Al3GaAs2P2 in #6, neutral P-on-Al antisite (P_Al) (site 3 of 3), relative to the pure elements, supercell of 32 atoms; PBEsol+D3(BJ) (remark: doubtful: it includes the strain energy of another functional's geometry); defect formation energy 2.86 eV
Sn4SbAs2 in #121; HSE; calculated band gap 0.00 eV
Zr5In2Sn in I4/mcm, Pb substituting for In, 1 in 8; SG4 (remark: doubtful: it includes the strain energy of another functional's geometry); substitution energy E_sub -0.13 eV
Co3AsO8 in #166; HSE; largest on-site spin moment 0.432 Bohr magnetons
GaPt2SrGe in #129, (100) surface, 4.3 Å slab; GGA-PBEsol; E_surf 0.95 J m-2
WMo2Al in P42/mmc; GGA-PBEsol; stiffness matrix element C33 498.9 GPa; stiffness matrix element C44 113.9 GPa; Poisson's ratio νH in the Hill approximation 0.268; vL (polycrystal) 6.224 km s⁻¹; polycrystalline transverse sound velocity 3.507 km s⁻¹; elastic-constant Debye temperature TD 471.1 K
Pd2LaBaAs2 in #164, neutral Pd-site vacancy (V_Pd), cell size N_atoms = 24; r²SCAN; mean outward displacement of first-shell atoms from the defect site 0.034 Å; largest host-atom relaxation distance 0.045 Å
Sc6P2Te3S in #2, Se atom occupying a P lattice site (Se_P), substitution level 1/6; PET-OMAD-S (machine-learned potential); substitution energy E_sub -0.11 eV